Relaxed structures from a DFT study of SiCl2 adsorbed on Mo/Si-terminated tetragonal MoSi2(110)

They can include metastable forms and reference structures, such as a clean host or a free molecule. Learned potentials proposed many of the starting structures, and made any amorphous part.

A slab (Cl2Mo28Si57), relaxed in rev-vdW-DF2 with the first 42 atoms held:
87
Lattice="12.0174 0 0 -6.0044 10.4182 0 0 0 22.5" pbc="T T F"
Si 10.746 0.245 6
Mo 8.155 0.744 6
Si 5.564 1.243 6
Si 3.021 1.733 6
Mo 0.43 2.232 6
Si 9.857 2.732 6
Si 7.314 3.222 6
Mo 4.723 3.721 6
Si 2.132 4.22 6
Si -0.411 4.71 6
Mo -3.002 5.209 6
Si 6.424 5.708 6
Si 3.881 6.198 6
Mo 1.29 6.697 6
Si -1.301 7.197 6
Si -3.844 7.686 6
Mo 5.583 8.186 6
Si 2.992 8.685 6
Si 0.449 9.175 6
Mo -2.142 9.674 6
Si -4.733 10.173 6
Mo 0 0 8.274
Si 9.426 0.499 8.274
Si 6.884 0.989 8.274
Mo 4.293 1.488 8.274
Si 1.702 1.988 8.274
Si -0.841 2.477 8.274
Mo 8.585 2.977 8.274
Si 5.994 3.476 8.274
Si 3.451 3.966 8.274
Mo 0.86 4.465 8.274
Si -1.731 4.964 8.274
Si 7.744 5.454 8.274
Mo 5.153 5.953 8.274
Si 2.562 6.452 8.274
Si 0.019 6.942 8.274
Mo -2.572 7.441 8.274
Si 6.854 7.941 8.274
Si 4.312 8.431 8.274
Mo 1.721 8.93 8.274
Si -0.871 9.429 8.274
Si -3.413 9.919 8.274
Mo 8.152 0.743 10.508
Mo 0.429 2.236 10.51
Mo 4.725 3.737 10.495
Mo 9.015 5.206 10.511
Mo 1.294 6.691 10.509
Mo 5.581 8.182 10.509
Si 10.733 0.249 10.555
Si 5.566 1.253 10.589
Si 3.023 1.744 10.587
Si 9.856 2.729 10.558
Si 7.307 3.219 10.556
Si 2.134 4.217 10.56
Si -0.414 4.71 10.566
Si 6.43 5.707 10.565
Si 3.882 6.196 10.561
Si -1.294 7.182 10.589
Si -3.854 7.677 10.59
Si 3.004 8.679 10.554
Si 0.463 9.168 10.554
Mo -2.145 9.659 10.625
Si -4.748 10.175 10.554
Mo 11.977 0.014 12.702
Mo 4.303 1.543 12.744
Mo 8.583 2.976 12.703
Mo 0.861 4.463 12.717
Mo 5.151 5.942 12.713
Mo 1.762 8.911 12.701
Si 9.395 0.499 12.817
Si 6.93 0.991 12.843
Si 1.66 2.004 12.835
Si -0.83 2.482 12.804
Si 5.976 3.479 12.789
Si 3.468 3.96 12.79
Si -1.76 4.947 12.807
Si 7.769 5.431 12.808
Si 2.549 6.443 12.805
Si 0.074 6.927 12.824
Mo -2.582 7.386 12.777
Si 6.795 7.944 12.831
Si 4.342 8.428 12.819
Si -0.711 9.426 12.871
Si -3.561 9.974 12.871
Si -2.15 9.619 14.624
Cl -2.54 7.583 15.418
Cl 4.056 0.271 16.407
